First-principles data

$\mathrm{Bi_{In}}$ in ordered In$_{0.5}$Al$_{0.5}$P in P-4m2 was studied in r2SCAN, where its bismuth Bader net charge at a total defect charge of +2 equals 0.80 e, its bismuth Bader net charge at a total defect charge of +1 equals 0.82 e and its bismuth Bader net charge at a total defect charge of 0 equals 0.84 e. Within r2SCAN+rVV10, Bi on S's site in Ge4SeS3 in P-1 (an ordered alloy, on the 2i site with 3 Ge neighbours at a mean 2.43 Å) (remark: this charge state isn't settled) is found to have a bismuth Bader net charge at a total defect charge of +1 of 0.18 e.